Calculated properties

1. isolated neutral N–La atom pair, lowest-energy state found, with respect to the isolated atoms: scalar-relativistic CCSD(T) (remark: not checked against measurements) two-body interaction energy at 0.2 Å separation 7229.9 eV, two-body interaction energy at 0.25 Å separation 4445.7 eV, two-body interaction energy at 0.3 Å separation 2930.6 eV, two-body interaction energy at 0.35 Å separation 2040.1 eV, two-body interaction energy at 0.4 Å separation 1461.2 eV, two-body interaction energy at 0.45 Å separation 1060.5 eV
2. isolated neutral Br–Rh atom pair, lowest-energy state found, with respect to the isolated atoms: scalar-relativistic LDA (remark: not checked against measurements) two-body interaction energy at 1.5 Å separation 12.39 eV, two-body interaction energy at 1.6 Å separation 5.758 eV, two-body interaction energy at 1.8 Å separation -1.057 eV, two-body interaction energy at 2 Å separation -3.527 eV, two-body interaction energy at 2.2 Å separation -4.159 eV
3. an isolated pair of neutral Pd and W atoms, lowest electronic state found, relative to the separate atoms: scalar-relativistic Hartree-Fock (remark: not checked against measurements) two-body interaction energy at 0.4 Å separation 7672.6 eV, two-body interaction energy at 0.45 Å separation 5306.7 eV, two-body interaction energy at 0.5 Å separation 3743.6 eV, two-body interaction energy at 0.6 Å separation 2012.0 eV, two-body interaction energy at 0.7 Å separation 1150.1 eV, two-body interaction energy at 0.8 Å separation 670.2 eV
4. isolated neutral N–Xe atom pair, lowest-energy state found, with respect to the isolated atoms: scalar-relativistic ωB97M-V (remark: not checked against measurements) two-body interaction energy at 3 Å separation 0.085 eV, two-body interaction energy at 3.25 Å separation 0.018 eV
5. an isolated pair of neutral Pt and Pb atoms, lowest electronic state found, relative to the separate atoms: scalar-relativistic MP2 (remark: not checked against measurements; lacks spin-orbit coupling, which matters here) two-body interaction energy at 2 Å separation -1.596 eV, two-body interaction energy at 2.2 Å separation -4.210 eV
6. isolated neutral Li–Ar atom pair, lowest-energy state found, with respect to the isolated atoms: scalar-relativistic Hartree-Fock (remark: not checked against measurements) two-body interaction energy at 0.25 Å separation 913.4 eV, two-body interaction energy at 0.3 Å separation 635.2 eV, two-body interaction energy at 0.35 Å separation 451.1 eV, two-body interaction energy at 0.4 Å separation 326.7 eV, two-body interaction energy at 0.45 Å separation 241.6 eV, two-body interaction energy at 0.5 Å separation 182.7 eV
7. isolated neutral Li–O atom pair, lowest-energy state found, with respect to the isolated atoms: scalar-relativistic r2SCAN (remark: not checked against measurements) two-body interaction energy at 1.2 Å separation -1.293 eV, two-body interaction energy at 1.3 Å separation -2.442 eV
8. isolated neutral H–Xe atom pair, lowest-energy state found, with respect to the isolated atoms: scalar-relativistic PBE0 (remark: not checked against measurements) two-body interaction energy at 1.2 Å separation 7.258 eV, two-body interaction energy at 1.3 Å separation 5.077 eV, two-body interaction energy at 1.4 Å separation 3.612 eV, two-body interaction energy at 1.5 Å separation 2.609 eV, two-body interaction energy at 1.6 Å separation 1.907 eV, two-body interaction energy at 1.8 Å separation 1.047 eV